| formula | space group | method | result |
|---|---|---|---|
| TiGeAs | P4/nmm | MACE-MPA-0 (machine-learned potential) | shear modulus (Hill average) 64.62 GPa; Young's modulus (Hill average) 165.5 GPa; elastic constant C11 219.7 GPa; elastic constant C12 75.71 GPa; elastic constant C13 77.46 GPa; elastic constant C33 232.2 GPa |
| In4Ni4Bi3Sb | P-43m | PET-OMat-S (machine-learned potential) | shear modulus (Hill average) 28.63 GPa; Young's modulus (Hill average) 75.95 GPa; highest zone-centre vibration of the computed cell 159.3 cm⁻¹; energy of mixing from InNiSb and InNiBi in the F-43m structure 2.962 meV/atom; Poisson's ratio (Hill average) 0.326; longitudinal speed of sound in a polycrystal 3.488 km/s |
| Lu2 O6 W1 | #121 | PET-MAD-S 1.6 (machine-learned potential) | shear modulus (Hill average) 44.95 GPa; Young's modulus (Hill average) 121.7 GPa; elastic constant C11 172.4 GPa; elastic constant C12 128.6 GPa; elastic constant C13 103.4 GPa; elastic constant C33 232.1 GPa |
| CsCl-type BeTi | - | PET-OMAD-S (machine-learned potential) | shear modulus (Hill average) 73.86 GPa; Young's modulus (Hill average) 185.7 GPa; elastic constant C11 178.3 GPa; elastic constant C12 102.3 GPa; elastic constant C44 115.0 GPa; Poisson's ratio (Hill average) 0.257 |